Sc4As3Se (space group #65) was studied in r²SCAN, where its phonon-limited resistivity at 300 K along the best direction in r2SCAN, with any correction for spin-orbit coupling equals 16.33 μΩ cm. Within r²SCAN, ScGeO (space group #129) is found to have a phonon-limited resistivity at 300 K along the best direction in r2SCAN, with any correction for spin-orbit coupling of 8.61 μΩ cm. Within r²SCAN, Nb9Mo7 (space group #221) is found to have a phonon-limited resistivity at 300 K along the best direction in r2SCAN, with any correction for spin-orbit coupling of 5.67 μΩ cm. Sc5Si3 (space group #193) was studied in r²SCAN, where its phonon-limited resistivity at 300 K along the best direction in r2SCAN, with any correction for spin-orbit coupling equals 88.80 μΩ cm. Within r²SCAN, LaPd2 (space group #63) is found to have a phonon-limited resistivity at 300 K along the best direction in r2SCAN, with any correction for spin-orbit coupling of 19.53 μΩ cm. Within r²SCAN, Sc5SiSe5 (space group Cm) (spin-orbit: if heavy) is found to have a phonon-limited resistivity at 300 K along the best direction in r2SCAN, with any correction for spin-orbit coupling of 24.81 μΩ cm, a ratio of the highest to the lowest resistivity by direction in r2SCAN, with any correction for spin-orbit coupling of 1.39, a phonon-limited resistivity at 77 K by Ziman's formula in r2SCAN, with any correction for spin-orbit coupling of 3.55 μΩ cm, a rise of the phonon-limited resistivity with temperature at 300 K in r2SCAN, with any correction for spin-orbit coupling of 0.382 % per K, a Drude lifetime of the electrons at 300 K in r2SCAN, with any correction for spin-orbit coupling of 21.0 fs and a plasma energy in r2SCAN, with any correction for spin-orbit coupling of 2.80 eV. Mg15Cd (space group #187) was studied in r²SCAN, where its phonon-limited resistivity at 300 K along the best direction in r2SCAN, with any correction for spin-orbit coupling equals 6.27 μΩ cm. Within r²SCAN, Sc2TiN3 (space group #164) is found to have a phonon-limited resistivity at 300 K along the best direction in r2SCAN, with any correction for spin-orbit coupling of 18.54 μΩ cm. Within r²SCAN, Sr3Ni4As4 (space group #12) (spin-orbit: if heavy) is found to have a phonon-limited resistivity at 300 K along the best direction in r2SCAN, with any correction for spin-orbit coupling of 56.38 μΩ cm, a ratio of the highest to the lowest resistivity by direction in r2SCAN, with any correction for spin-orbit coupling of 1.99, a phonon-limited resistivity at 77 K by Ziman's formula in r2SCAN, with any correction for spin-orbit coupling of 15.41 μΩ cm, a rise of the phonon-limited resistivity with temperature at 300 K in r2SCAN, with any correction for spin-orbit coupling of 0.349 % per K, a Drude lifetime of the electrons at 300 K in r2SCAN, with any correction for spin-orbit coupling of 6.8 fs and a plasma energy in r2SCAN, with any correction for spin-orbit coupling of 3.01 eV. Within r²SCAN, ScZr2N3 (space group #71) is found to have a phonon-limited resistivity at 300 K along the best direction in r2SCAN, with any correction for spin-orbit coupling of 11.65 μΩ cm. Within r²SCAN, Y5Se4S (space group #139) is found to have a phonon-limited resistivity at 300 K along the best direction in r2SCAN, with any correction for spin-orbit coupling of 40.82 μΩ cm. Within r²SCAN, LaZnC (space group C2/m) is found to have a phonon-limited resistivity at 300 K along the best direction in r2SCAN, with any correction for spin-orbit coupling of 55.41 μΩ cm. Within r²SCAN, Ti3Nb2C4 (space group #12) is found to have a phonon-limited resistivity at 300 K along the best direction in r2SCAN, with any correction for spin-orbit coupling of 23.39 μΩ cm. Ti4SiN2 (space group Cmcm) was studied in r²SCAN, where its phonon-limited resistivity at 300 K along the best direction in r2SCAN, with any correction for spin-orbit coupling equals 28.87 μΩ cm. Within r²SCAN, SrAg2 (space group #74) is found to have a phonon-limited resistivity at 300 K along the best direction in r2SCAN, with any correction for spin-orbit coupling of 8.12 μΩ cm. Within r²SCAN, monoclinic Nb6C5 is found to have a phonon-limited resistivity at 300 K along the best direction in r2SCAN, with any correction for spin-orbit coupling of 28.55 μΩ cm. Nb3B4 (space group #71) was studied in r²SCAN, where its phonon-limited resistivity at 300 K along the best direction in r2SCAN, with any correction for spin-orbit coupling equals 8.02 μΩ cm. ZrTi3N4 (space group #221) was studied in r²SCAN, where its phonon-limited resistivity at 300 K along the best direction in r2SCAN, with any correction for spin-orbit coupling equals 22.44 μΩ cm and its product of density and phonon-limited resistivity at 300 K equals 132.3 μΩ cm g/cm³. Nb3Ge2 (space group #127) was studied in r²SCAN, where its phonon-limited resistivity at 300 K along the best direction in r2SCAN, with any correction for spin-orbit coupling equals 50.95 μΩ cm. Within r²SCAN, La3ZnO (space group #74) is found to have a phonon-limited resistivity at 300 K along the best direction in r2SCAN, with any correction for spin-orbit coupling of 91.70 μΩ cm. Within r²SCAN, CaCu5-type SrCu5 is found to have a phonon-limited resistivity at 300 K along the best direction in r2SCAN, with any correction for spin-orbit coupling of 6.81 μΩ cm. Within r²SCAN, CaNi3Zn2 (space group #191) is found to have a phonon-limited resistivity at 300 K along the best direction in r2SCAN, with any correction for spin-orbit coupling of 5.29 μΩ cm. ScTi2N3 (space group #12) (spin-orbit: if heavy) was studied in r²SCAN, where its phonon-limited resistivity at 300 K along the best direction in r2SCAN, with any correction for spin-orbit coupling equals 20.05 μΩ cm, its ratio of the highest to the lowest resistivity by direction in r2SCAN, with any correction for spin-orbit coupling equals 1.36, its phonon-limited resistivity at 77 K by Ziman's formula in r2SCAN, with any correction for spin-orbit coupling equals 1.76 μΩ cm, its rise of the phonon-limited resistivity with temperature at 300 K in r2SCAN, with any correction for spin-orbit coupling equals 0.452 % per K, its Drude lifetime of the electrons at 300 K in r2SCAN, with any correction for spin-orbit coupling equals 7.1 fs and its plasma energy in r2SCAN, with any correction for spin-orbit coupling equals 5.43 eV. Within r²SCAN, Zr4BN (space group #65) (spin-orbit: if heavy) is found to have a phonon-limited resistivity at 300 K along the best direction in r2SCAN, with any correction for spin-orbit coupling of 29.27 μΩ cm, a ratio of the highest to the lowest resistivity by direction in r2SCAN, with any correction for spin-orbit coupling of 1.99, a phonon-limited resistivity at 77 K by Ziman's formula of 5.60 μΩ cm, a rise of the phonon-limited resistivity with temperature at 300 K in r2SCAN, with any correction for spin-orbit coupling of 0.391 % per K, a Drude lifetime of the electrons at 300 K in r2SCAN, with any correction for spin-orbit coupling of 9.1 fs and a plasma energy in r2SCAN, with any correction for spin-orbit coupling of 3.61 eV.